compound, space group, functional, calculated E_g [eV], expt.
Ni3Te, Cmcm, r²SCAN, 0.00, -
ZnAl2O4 spinel, Fd-3m, DD-r²SCANH with spin-orbit coupling, 7.75, -
SrHgTe2, I4/mcm, HSE06, 1.21, -
BiV4O8(AsO4)3, P-4, HSE06, 2.62, -
Ba12BiV7O30(O2), Cm, HSE06, 4.23, -
Rb4BaCa3Zr2O10, C2, r²SCAN, 3.69, -
Nb2MoO6(SO4)2, P-1, HSE06, 3.35, -
Zr3P, P42/n, r²SCAN, 0.00, -
SrSnTe2, P-3m1, r²SCANh, 1.10, -
Bi23MoAs8Se24, Cm, HSE06, 0.43, -
LiSrCaMg2AlN4, P2/m, r²SCAN, 2.70, -
CaTa2O6, R3, r²SCAN, 3.40, CaTa2O6 (phase not stated): band gap 4.0 eV
Ca3MoRe4O20, Cc, r²SCAN, 3.50, -
Cs2ZrO3, Cmcm, HSE06, 5.42, -
EuAg12Cd11Ga12Te36, Cm, r²SCAN+rVV10, 0.00, -
Ba12MoSn4P10Cl, P1, HSE06, 0.82, -